TiV3ZnAlC2 (space group Cm) by DFT-r2SCAN => mean V–neighbor distance (3 nearest neighbors) 2.010 Å, mean Ti–neighbor distance (3 nearest neighbors) 2.085 Å
TiV3N2 (space group Imma) by DFT-r2SCAN => mean V–neighbor distance (3 nearest neighbors) 1.987 Å